Calculated properties

Calculations on the band of the rock of CH3 bonded to O (2 modes per cell) at the reacting site after the step O-HfCl3* + MeOH → O-HfCl2(OMe)* + HCl (earlier: HfCl4 binds at O-H and loses Cl as HCl) on α-cristobalite SiO2(101) with 4.9 single silanols per nm² (1.6 nm² cell) with DFT-PBEsol (remark: not checked against measurements; the product may have lower forms) yield an out-of-plane IR intensity per cell of 3.5 km/mol.